[ωB97M-V//r2SCAN+rVV10] H-terminated Si(001)-(2×1) under −3.0% biaxial strain, reaction Ge2H6(g) + H* → GeH3* + GeH4(g) (exchange with a surface group; the two bonds swap partners) at a surface Si atom, 2.22 nm² surface cell (remark: not checked against measurements): E_ads of the unreacted molecule (negative = bound) = -0.43 eV, reaction energy from separated reactants to separated products = -0.16 eV, reaction energy from separated reactants to adsorbed products, before desorption = -0.40 eV, energy of desorption of the gaseous product = 0.24 eV
[LC-ωPBE-D3(BJ)/SMD//B3LYP-D4] aqueous cleavage of the Si-H bond of Si(SiH3)(CH3)(OH)-H (a cluster model of silicon with carbon) by F⁻, associative attack at 1 molar etchant, with 3 more water molecules included explicitly (remark: this method missed its lab check; in ωB97M-V/SMD it lies below a neighboring minimum, so is no barrier from that side): first transition-state free energy referenced to the reactants at infinite separation (silicon–fluorine bond formation, 25 °C) = 49.5 kJ mol⁻¹, G(TS3, H transfer) − G(isolated reactants) at 25 °C = 77.3 kJ mol⁻¹
[RPBE] Al3Zr (I4/mmm), off-center F on Al's site, the 4d Al site, D023 structure (remark: not checked against measurements): relative formation energy of F (most stable site = 0) under extreme Al-rich conditions, at which a native defect forms at no energy cost = 2.54 eV, relative formation energy of F (most stable site = 0) under extreme Zr-rich conditions, at which a native defect forms at no energy cost = 0.42 eV, E_f − E_f,min for F sites at mid-range chemical potentials = 0.91 eV
[DD-PBE0] H interstitial in amorphous In-Ga-O (In:Ga = 1:2), 180-atom model no. 8, EF = E_CBM, chemical potential from ½H2 (remark: a learned potential made the glass; not checked against measurements; includes a lasting rearrangement of the glass): most-stable-site formation energy (charge -1, OH plus two adjacent trapped electrons) = -0.51 eV
[LAK ΔSCF on r2SCAN geometries] amorphous In-Ga-Zn oxide (In:Ga:Zn = 4:1:1), In atom (neighbours O at 2.05, 2.07, 2.17, 2.23 and 2.29 Å; nearest metal Zn at 3.08 Å; 2.73 Å from the defect) at interstitial H (charge +1; as a hydroxyl; nearest metals Zn at 2.4 Å, In at 2.5 Å, In at 2.6 Å, In at 2.7 Å and In at 2.7 Å) (remark: not checked against measurements; a learned potential made the glass; without the cell's charged background, about 0.2 eV higher per unit of positive charge): core-electron binding energy shift ΔCEBE of In 3d from the In mean in the defect-free film = 0.01 eV
[DFT (r2SCAN)] InGaZnO4 in the amorphous state, O atom (bonded to 2 In and 1 Zn; 3.27 Å from the defect) at interstitial H (charge +1; as a hydroxyl; nearest metals Ga at 2.5 Å, In at 2.6 Å, In at 2.7 Å, In at 2.9 Å and Ga at 2.9 Å) (remark: not checked against measurements; a learned potential made the glass; includes a lasting rearrangement of the glass; without the cell's charged background, about 0.2 eV higher per unit of positive charge; with the core hole its sign may differ): initial-state chemical shift of the O 1s binding energy from its mean in the defect-free film = -0.26 eV, initial-state O 1s core-level binding energy shift relative to the same atom in the defect-free structure = -0.13 eV
[HSE06-D3(BJ)//r2SCAN+rVV10] amorphous Al2O3 film surface with an areal OH density of 7.2/nm², reaction MoO2Br2 → MoO2Br* + Br*, 1.11 nm² supercell (remark: r2SCAN+rVV10 missed its lab check on barriers; one patch of a glass that a learned potential made; other bonds change too; the slab has a lower form): transition-state energy relative to the separated reactants = -0.61 eV
[DFT (r2SCAN)] rutile GeO2 (P42/mnm), interstitial H, in the lowest form on its migration path (remark: not checked against measurements): lowest diagonal component of the elastic dipole tensor in its principal axes, for charge state +1 and a Fermi level at the valence band edge (positive if it swells the crystal) = -1.5 eV, middle principal elastic dipole moment at charge +1, Fermi level at VBM (sign convention: positive expands the crystal) = 4.1 eV, largest principal elastic dipole component, q = +1, Fermi level referenced to and set at the VBM (positive sign for lattice dilation) = 11.1 eV
[one-shot HSE06 on r2SCAN+rVV10 orbitals and geometries] freestanding (001)-oriented Hf0.5Zr0.5O2 thin film 6 cation layers thick, cut from the ferroelectric orthorhombic Pca2_1 phase, polar axis c, Hf and Zr in alternate planes, 1×2 cell, with 2 × (OH⁻ added on the positive face and H⁺ added on the negative face), doped with 1 Ge for Hf per 53 Å² cell, dopants in the outermost cation layer at the polarization's negative face (remark: not checked against measurements; includes a lasting rearrangement of the host): Ge doping energy ΔE with uptake of GeO2 (rutile) and release of HfO2 (monoclinic) = -0.878 eV per Ge
[DD-r2SCAN] ZnO, Zn vacancy, most favourable atomic arrangement for each defect charge (remark: not checked against measurements): E(-/0) - E_VBM = 1.25 eV, dε(0/-1)/dP, referenced to the VBM = -13 meV/GPa, d[EC − ε(0/-1)]/dP = 29 meV/GPa
[CCSD(T)//PBE0-D3(BJ)] gas-phase reaction SiMe3(iPr-amd) → SiMe3 + iPr-amd, iPr-amd: N,N'-diisopropylacetamidinato (remark: not checked against measurements): reaction enthalpy for bond cleavage at 298 K = 387.0 kJ mol⁻¹
[scalar-relativistic ωB97M-V] pair of neutral Rb and Rh atoms in vacuum, lowest electronic state obtained, classical binary collision, repulsive part of the potential only, energy in the centre-of-mass frame (remark: not checked against measurements): σMT(E = 100 eV) = 4.59 Å², σMT(E = 300 eV) = 3.01 Å², σMT(E = 1000 eV) = 1.70 Å², σMT(E = 3000 eV) = 0.885 Å²
[rev-vdW-DF2//r2SCAN+rVV10] F/α-cristobalite SiO2(101) at a coverage of 4.9 nm⁻², etch step (*O)3SiF + CF4(g) → (*O)2SiF2 + *OCF3 (CF4 breaking the Si-O back bond), 1.63 nm² surface cell (remark: r2SCAN+rVV10 missed its lab check on barriers): barrier height ΔE‡ above the adsorbed pre-reaction complex = 3.21 eV, transition-state energy relative to the separated reactants = 3.04 eV, reverse activation barrier = 2.47 eV, largest energy rise from any state to a later one on the reaction profile (overall barrier) = 3.21 eV
[DFT-PBEsol] WSi2 (I4/mmm), randomly distributed C interstitials, 12.2 defects per 100 lattice sites (remark: the interstitials may not be on their most stable site; a cell changed shape, which a film might not allow): crystal density = 9.29 g/cm^3, ΔV/V0 vs. the defect-free crystal with equal site count (uncertainty ≥ 0.5 percentage points) = 9.1 %
[rev-vdW-DF2] CNH2* dissociation into NH2* and C* on the Si-terminated NiSi2(111) surface (remark: this method missed its lab check): activation energy from the adsorbed reactant = 0.95 eV
[RPBE//rev-vdW-DF2] SiN(C(CH3)(NCH3))(CH3) adsorbate on the Ru(0001) slab (remark: the same calculation in rev-vdW-DF2 missed its lab check): ΔE_form (ref. CH4(g), NH3(g), SiH4(g), H2(g)) = 4.43 eV
[ωB97M-V//ωB97X-D3(BJ)] gaseous Ti(NH2)3(NMe2), name: triamido(dimethylamido)titanium (remark: not checked against measurements): ionisation energy (vertical) = 8.14 eV, adiabatic ionization energy (AIE) = 7.16 eV, adiabatic electron affinity (EA_a) = 0.36 eV, vertical detachment energy (VDE) of the anion = 0.94 eV
[ωB97M-V//ωB97X-D3(BJ)] the gas-phase dissociation NiBr2 → NiBr + Br (remark: not checked against measurements): bond cleavage energy at 0 K = 3.01 eV
[transition-state theory on optB88-vdW//r2SCAN+rVV10] amorphous Si3N4 with 4.3 NH2 and 4.3 NH per 100 Å² of surface, HfCl4 adsorbed on a full inhibitor layer of 2,2,6,6-tetramethyl-3,5-heptanedione (enol) (bound by Hthd + NH2* → C11H19O2* + NH3; 1.7 per nm²), in-plane cell area 1.16 nm², pressure of the gas 10 Pa (remark: not checked against measurements; one patch of a glass that a learned potential made; the slab has a lower form; with estimated vibrations): log10 θeq of the intact molecule at 250 °C, neglecting reactions = -8.1
[HSE06 on r2SCAN geometries] amorphous indium-zinc oxide (1:3 In:Zn), O atom (bonded to 4 Zn; 3.18 Å from the defect) at an O vacancy holding one H (charge +1; as H on metal; the missing O was bonded to 1 In and 3 Zn; nearest metals Zn at 1.9 Å, Zn at 1.9 Å, Zn at 2.5 Å, In at 2.7 Å and In at 3.3 Å) (remark: such values missed their lab check; a learned potential made the glass; the structure isn't a minimum in HSE06): ¹⁷O quadrupole coupling C_Q (eQV_zz/h) = 2.69 MHz
[DFT (r2SCAN)] amorphous indium-gallium oxide (3:1 In:Ga), O atom (bonded to 2 In and 1 Ga at 1.92 to 2.24 Å), quenched, defect-free, sample ID 3 (remark: such values missed their lab check; a learned potential made the glass): ¹⁷O quadrupole coupling C_Q (eQV_zz/h) = 2.78 MHz, electric-field-gradient (EFG) asymmetry η = 0.80
[DFT (r2SCAN)] amorphous In-Ga-Zn oxide (In:Ga:Zn = 1:4:1), In atom (neighbours O at 2.13, 2.14, 2.15 and 2.20 Å; nearest metal Ga at 3.12 Å; 1.36 Å from the defect) at an O vacancy (charge +1; the missing O was bonded to 1 In and 2 Ga; nearest metals In at 1.4 Å, Ga at 1.8 Å, Ga at 3.2 Å, Ga at 3.3 Å and Ga at 3.4 Å) (remark: a learned potential made the glass; this form is never the stable one in HSE06): integrated s spin density within the atom's PAW sphere = 0.064 electrons, p-orbital spin population in the atom's PAW sphere = 0.053 electrons, on-site d spin population (PAW sphere) = 0.012 electrons
[transition-state theory on ωB97M-V//r2SCAN+rVV10] amorphous WO3 with 4.1 OH per nm² (a model of tungsten's native oxide), acetic acid adsorbed, 1.46 nm² cell, gas at 10 Pa (remark: not checked against measurements; one patch of a glass that a learned potential made): log10 θeq of the intact molecule at 250 °C, neglecting reactions = -3.7
[harmonic transition-state theory on r2SCAN+rVV10//rev-vdW-DF2] HCO* → CH* + O* on Ni(111) (remark: the same calculation in rev-vdW-DF2 missed its lab check on barriers): log10 of the forward rate constant in s⁻¹ at 200 °C = 3.3, log10 of the forward rate constant in s⁻¹ at 300 °C = 4.9, log10 of the forward rate constant in s⁻¹ at 400 °C = 6.1, log10 of the reverse rate constant in s⁻¹ at 300 °C, per site at unit coverages = 0.2